formula, system, theory, remark, quadrupole coupling C_Q of ¹⁷O [MHz]
amorphous In-Ga-Zn oxide (In:Ga:Zn = 2:1:1), "O atom (bonded to 2 In, 1 Ga and 1 Zn; 2.84 Å from the defect) at an O vacancy holding one H (charge +1; as H on metal; the missing O was bonded to 1 In, 2 Ga and 1 Zn; nearest metals Ga at 1.8 Å, Zn at 1.8 Å, In at 2.2 Å, Ga at 2.9 Å and In at 3.7 Å)", LAK on r2SCAN geometries, such values missed their lab check; a learned potential made the glass, 2.11
amorphous In-Ga oxide (In:Ga = 1:2), "O atom (bonded to 2 In and 1 Ga; 2.06 Å from the defect) at interstitial H (charge -1; as a hydroxyl; nearest metals Ga at 2.5 Å, Ga at 2.6 Å, In at 2.9 Å, In at 3.1 Å and Ga at 3.3 Å)", LAK on r2SCAN geometries, "such values missed their lab check; a learned potential made the glass; it may ionize in a larger cell; metals trap two of the electrons, and in HSE06 such forms are almost never as stable as charge +1", 3.47